Calculated properties

We ran r²SCAN+rVV10 on Pm-3m ZrIr3(100) on Fm-3m HfN(100) and found that its work of interfacial separation is 4.28 J/m², its shortest film–substrate distance is 2.23 Å and its V_CPD is 2.98 eV.
We ran r²SCAN+rVV10 with HSE06 band edges on cubic LuNiSb(110) on top of B1 MgO(100) and found that its valence-band edge of LuNiSb above that of MgO is 4.23 eV and its conduction-band edge of LuNiSb above that of MgO is -2.12 eV.
We ran r²SCAN+rVV10 on rhombohedral RbErO2(10-11) on cubic GaAs(110) and found that its work of interfacial separation is 0.821 J/m², its shortest film–substrate distance is 1.87 Å and its interface dipole potential step ΔV is -3.20 eV.
When a GaAs/MgSe heterostructure, strained to In0.32Ga0.68As (110) is calculated with HSE06+SOC, the valence-band edge of GaAs above that of MgSe is 1.89 eV, the calculated band gap of GaAs is 0.841 eV and the calculated band gap of MgSe is 3.50 eV.
When P63/mmc InSe(0001) on Fm-3m PbS(100), fit 2 is calculated with r²SCAN+rVV10 with HSE06 band edges, the valence-band edge of InSe above that of PbS is -1.18 eV and the conduction-band edge of InSe above that of PbS is -0.506 eV.
When a fcc Cu(111) contact to orthorhombic SrGa2Te4(110), fit 2 is calculated with r²SCAN+rVV10 with HSE06 band edges (remark: this method failed a lab check: a barrier's change between two metals on one substrate), the Ec − EF at the interface is 0.103 eV and the EF − Ev at the interface is 0.744 eV.
When cubic GaN(111)B on hexagonal MoSe2(0001), fit 2 is calculated with r²SCAN+rVV10, the work of interfacial separation is 0.515 J/m², the shortest film–substrate distance is 2.88 Å and the interface dipole potential step ΔV is 0.339 eV.
When cubic TiN(100) on hexagonal YCuO2(11-22) is calculated with r²SCAN+rVV10 (remark: this method failed a lab check: work of separation), the work of interfacial separation is 1.37 J/m².
When cubic TiN(100) on defect chalcopyrite ZnAl2Te4(100) is calculated with r²SCAN+rVV10, the shortest film–substrate distance is 2.77 Å and the interface dipole potential step ΔV is -2.74 eV.
We ran r²SCAN+rVV10 with HSE06 band edges on SnSe(010) (Cmcm) on top of cubic Si(110), fit 2 and found that its valence-band edge of SnSe above that of Si is 0.307 eV and its conduction-band edge of SnSe above that of Si is -0.319 eV.
When Fm-3m BaTe(100) on P21/c TaON(100) is calculated with r²SCAN+rVV10, the work of interfacial separation is 1.00 J/m², the shortest film–substrate distance is 2.61 Å and the interface dipole potential step ΔV is -1.29 eV.
We ran r²SCAN+rVV10 with HSE06 band edges on cubic BaS(100) on top of orthorhombic Ba5Sb4(100), fit 2 and found that its valence-band edge of BaS above that of Ba5Sb4 is -1.91 eV and its conduction-band edge of BaS above that of Ba5Sb4 is 0.438 eV.
We ran a dielectric-dependent hybrid+SOC on a β-Al1.25In0.25Ga0.5O3/β-Ga2O3 heterostructure, strained to β-AlGaO3 (−201) (remark: this method failed a lab check: barrier for holes) and found that its valence-band edge of β-Al1.25In0.25Ga0.5O3 above that of β-Ga2O3 is -0.0891 eV.
When cubic ZnSe(100) on t-HfO2(001) is calculated with r²SCAN+rVV10, the work of interfacial separation is 0.439 J/m², the shortest film–substrate distance is 2.04 Å and the interface dipole potential step ΔV is 0.444 eV.
When Ga3Ba2Ge [No. 187] is calculated with r²SCAN, the theoretical density is 5.44 g/cm3, the energy relative to the most stable decomposition products is 31 meV atom⁻¹, the energy of cohesion is 3.35 eV atom⁻¹ and the electronic DOS g(EF) is 0.55 per eV per atom.
When the Mg(0001)/orthorhombic perovskite-structured LaScO3(100) interface is calculated with r²SCAN+rVV10, the interfacial spacing d is 1.65 Å.